DFT results

* cobalt disilicide [P4/mmm]: rVV10 lowest optical phonon at the zone centre (negative if imaginary) 209.3 cm⁻¹
* W2Si3C5 [R3m]: PET-OMAD-S (machine-learned potential) lowest optical phonon at the zone centre (negative if imaginary) 59.78 cm⁻¹
* CsGaNH [P3m1]: PET-OMat-S (machine-learned potential) lowest optical phonon at the zone centre (negative if imaginary) 68.73 cm⁻¹
* SiSSe [Ima2], at 4 GPa: HSE06+D3 lowest optical phonon at the zone centre (negative if imaginary) 96.03 cm⁻¹
* VTa₂ [P4/nmm]: PET-OMat-S (machine-learned potential) lowest optical phonon at the zone centre (negative if imaginary) 43.69 cm⁻¹
* ordered Sb₂S₀.₅Se₂.₅ [C2/m]: PET-MAD-S 1.6 (machine-learned potential) lowest optical phonon at the zone centre (negative if imaginary) -126.6 cm⁻¹
* Ga₂Ni₄ZrSc [P6̄m2]: DFT (PBEsol) lowest optical phonon at the zone centre (negative if imaginary) 102.1 cm⁻¹, resistivity from phonons at 300 K (in the basal plane) 22.86 μΩ cm, resistivity from phonons at 300 K (along c) 41.85 μΩ cm, electron-phonon coupling constant λ 0.447, electrons' mean free path at 300 K 4.299 nm
* distrontium cuprate [Immm]: SevenNet-0 (machine-learned potential) lowest optical phonon at the zone centre (negative if imaginary) 110.7 cm⁻¹
* LaPdGe2Si [I4mm], -1% biaxial strain in the (100) plane: HSE06 hybrid DFT lowest optical phonon at the zone centre (negative if imaginary) 98.02 cm⁻¹
* RbNaLi2Te2 [P4mm]: DFT (PBEsol) lowest optical phonon at the zone centre (negative if imaginary) 59.94 cm⁻¹, mean lattice thermal conductivity at 300 K 1.016 W/(m K), lattice thermal conductivity across the c axis at 300 K 1.256 W/(m K), mean lattice thermal conductivity at 300 K with a single isotope of each element 1.024 W/(m K), mean electronic relative permittivity 4.761, long-wavelength refractive index (mean over directions) 2.182
* CuBa₂ [I4/mmm], lattice fixed to that of Ba₂Ag: r2SCAN meta-GGA lowest optical phonon at the zone centre (negative if imaginary) 42.37 cm⁻¹
* GaRu₃ [Fm3̄m], lattice fixed to that of Fe₃Ga: SevenNet-l3i5 (machine-learned potential) lowest optical phonon at the zone centre (negative if imaginary) 174.7 cm⁻¹
* Ga4AlAs3N2 [C2]: r2SCAN meta-GGA lowest optical phonon at the zone centre (negative if imaginary) 110.3 cm⁻¹
* SrAlO3 [Pm-3m]: r2SCAN meta-GGA lowest optical phonon at the zone centre (negative if imaginary) 205.3 cm⁻¹
* HgAg₂GeTe₄ [I4̄], +1.5% biaxial strain parallel to (001): MACE-MPA-0 (machine-learned potential) lowest optical phonon at the zone centre (negative if imaginary) 26.86 cm⁻¹
* BiAg₂Ni₃ [P6̄m2], lattice fixed to that of Ni₃In₂Bi: DFT (PBEsol) lowest optical phonon at the zone centre (negative if imaginary) 34.68 cm⁻¹